DD-r2SCAN run on Si-I, Se–vacancy pair, N↑ − N↓ equivalent to 1 μB at q = +1 and 2 μB at q = 0 (remark: the spin is unsure; such values missed their lab check) finished: emission linewidth at 0 K for electron capture by the +1 charge state = 0.13 eV
RPBE run on PH3 on p(2×1)-O/W(110), 0.5 ML O in threefold hollows, adsorbed without dissociation, 0.88/nm² (remark: at best metastable, as a reacted form is lower in r2SCAN+rVV10) finished: d_min(P_ads-W_surf) = 2.53 Å
r2SCAN meta-GGA run on amorphous In-Zn oxide (In:Zn = 1:3), H atom (neighbours Zn at 1.80 Å (which has 3 O), Zn at 1.81 Å (4 O); nearest O at 2.33 and 2.49 Å) at an O vacancy holding two H (charge +1; as two H on metals; the missing O was bonded to 1 In and 3 Zn; nearest metals In at 1.9 Å, Zn at 2.1 Å, Zn at 2.2 Å, Zn at 2.4 Å and In at 3.3 Å) (remark: a learned potential made the glass; the structure isn't a minimum in HSE06; this form is never the stable one in HSE06) finished: s-projected atomic spin population (PAW sphere) = 0.172 electrons
r2SCAN meta-GGA run on Zn/O co-substituted zinc-blende GaN with cation-site Zn and anion-site O fractions of 8.33% and 8.33% respectively, fully relaxed, single Ga44Zn4N44O4 SQS (remark: not checked against measurements) finished: energy referenced to the wurtzite polymorph = 8.3 meV per formula unit
RPBE on rescaled rev-vdW-DF2 geometries run on Co/Si-terminated CoSi(100) with one Si atom 3.0 Å below the surface replaced by Ti (remark: the same calculation in rev-vdW-DF2 missed its lab check on pure metals; the clean slab may be magnetic) finished: energy to replace one silicon atom with titanium using the elemental solids as reservoirs = 0.18 eV
RPBE//rev-vdW-DF2 run on elementary step SiH2CH3* + * → SiHCH3* + H* on Mo(110) (remark: not checked against measurements) finished: reaction energy at infinite separation of the adsorbed species = -0.37 eV
scalar-relativistic r2SCAN run on an isolated pair of neutral C and Xe atoms, lowest electronic state found, spin-unrestricted finished: excess of α over β electrons at an interatomic distance of 0.15 Å = 0.00, excess of α over β electrons at an interatomic distance of 0.2 Å = 0.00, excess of α over β electrons at an interatomic distance of 0.25 Å = 0.00, excess of α over β electrons at an interatomic distance of 0.3 Å = 0.00, excess of α over β electrons at an interatomic distance of 0.35 Å = 0.00, excess of α over β electrons at an interatomic distance of 0.4 Å = 2
RPBE run on diffusion of Zn along the fcc Al Σ5 (210)[001] symmetric tilt GB (remark: the same calculation in r2SCAN missed its lab check) finished: ΔE_sub of Zn relative to the most stable Zn state there = 0.00 eV, energy of the Zn–vacancy pair on the Al lattice sites above the Zn ground-state configuration there = 0.37 eV, excess energy of interstitial or interstitialcy Zn over the most favorable Zn state there = 0.07 eV
ωB97M-V//ωB97X-D3(BJ) run on electron-attachment-induced cleavage of vapor-phase SiHFClI into neutral SiHFI and the atomic chlorine anion (remark: not checked against measurements) finished: 0 K thermochemical limit for the reaction = 1.22 eV
transition-state theory on HSE06-D3(BJ)//r2SCAN+rVV10 with a ωB97M-V cluster correction run on (0001)-oriented 4H-SiC in which every outermost silicon atom carries one hydrogen atom, etch step (*C)3SiH + HF(g) → (*C)3SiF + H2(g) (HF replacing H), cell area 0.98 nm² (remark: r2SCAN+rVV10 missed its lab check on barriers; on the hexagonally stacked one of this polytype's two terraces) finished: log10 reaction rate (s⁻¹ per free site, from gas, 1 Torr, 25 °C) = -21.8, log10 reaction rate (s⁻¹ per free site, from gas, 1 Torr, 250 °C) = -11.0, log10 reaction rate (s⁻¹ per free site, from gas, 1 Torr, 600 °C) = -5.2
optB88-vdW//rev-vdW-DF2 run on dissociation of adsorbed SiIN(CH3)2 into SiN(CH3)2* and I* on Si-terminated C54 TiSi2(111) (remark: the same calculation in rev-vdW-DF2 missed its lab check) finished: barrier height from the adsorbed reactant to the transition state = 0.39 eV
r2SCAN meta-GGA run on ZnO (zinc oxide) (space group P6_3mc), WZ, (10-11)[-12-10] shear loading, other σij = 0 finished: relative volume change at 31.5% shear strain = -7.4 %
r2SCAN + SOC run on Ga (space group Cmcm) (remark: not checked against measurements; the lattice has imaginary phonons at 295 K in one or more functionals) finished: ρ₀λ product along a (constant mean free path approximation) = 8.39 ×10⁻¹⁶ Ω m², b-axis ρ₀λ figure of merit in the constant-mean-free-path approximation = 8.16 ×10⁻¹⁶ Ω m², ρ₀λ product along c (constant mean free path approximation) = 5.65 ×10⁻¹⁶ Ω m², direction-averaged ρ₀λ product (constant mean free path approximation) = 7.16 ×10⁻¹⁶ Ω m²
optB88-vdW//r2SCAN+rVV10 run on a-SiO2 (4.1 OH/nm²), reaction OH* + MeSO3H → O3SMe* + H2O (MeSO3H = methanesulfonic acid), surface cell area 1.45 nm² (remark: not checked against measurements; one patch of a glass that a learned potential made; the slab has a lower form) finished: ΔE, separated reactants → adsorbed products = -0.83 eV, ΔEr for non-interacting reactants going to non-interacting products = -0.44 eV, reaction energy for desorption of the gaseous product = 0.39 eV
HISS run on Si dangling bond (backed by three O) with added F near the interface of SiO2 on Si(001) (model 4), depth in a-SiO2 = 3.8 Å, relative to interface 1 (remark: one site in one model; shallow levels aren't counted; a lower structure may be missing) finished: most stable charge state over the full Si bandgap = 0.00 e
DD-PBE0 on r2SCAN+rVV10 geometries run on perovskite SrTiO3 with 1 Zr for Ti in 4 formula units, (110) film at +2% biaxial strain, space group P1 (remark: not checked against measurements; for one orientation of the dopants) finished: calculated Eg = 4.07 eV